DFT results

With HSEsol, we obtain for Nb4Co4SiGe3 (space group P-43m) a mean electron mass of 1.23 electron masses.
With DFT (r2SCAN), we obtain for Al5InP2As3Sb (space group #25) (remark: doubtful) a mean electron mass of 0.32 electron masses.
With rev-vdW-DF2, we obtain for AuAlS2 (space group #15) a mean electron mass of 0.30 electron masses.
With DFT-PBEsol, we obtain for Al3InGa6P10 (space group #1) (remark: doubtful) a mean electron mass of 0.36 electron masses.
With r2SCAN+rVV10, we obtain for CaYAsS (space group R3m) (remark: doubtful) a mean electron mass of 0.29 electron masses.
With DFT (r2SCAN), we obtain for LuSbO4 (space group P4/nbm) a mean electron mass of 0.37 electron masses.
Calculations on AlGaNb2O8 (space group #2) with DFT (r2SCAN) yield a mean electron mass of 1.28 electron masses.
Calculations on CaAg2SiSe4 (space group #23) with DFT (r2SCAN) yield a mean electron mass of 0.22 electron masses.
With DFT (r2SCAN), we obtain for CuCd2GaTeS3 (space group #8) a mean electron mass of 0.12 electron masses.
Calculations on BaPb4TeS4 (space group #44) with DFT-PBEsol yield a mean electron mass of 0.34 electron masses.
Calculations on CrFeSi (space group #216) with MS2 (remark: doubtful: the gap is so narrow that the bands may be inverted) yield a mean electron mass of 0.30 electron masses.
Calculations on Sr2MoWO8 (space group #119) with DFT-PBEsol yield a mean electron mass of 1.26 electron masses.
With DFT-PBEsol, we obtain for BaMg2S3 (space group #71) a mean electron mass of 0.43 electron masses.
Calculations on Cs2TaVCl12 (space group #10) with DFT-PBEsol (remark: doubtful) yield a mean electron mass of 2.47 electron masses.
Calculations on CaLaPTe (space group #160) with mBEEF yield a mean electron mass of 0.44 electron masses.
Calculations on BiSeBr (space group P3m1) with TPSS yield a mean electron mass of 0.35 electron masses.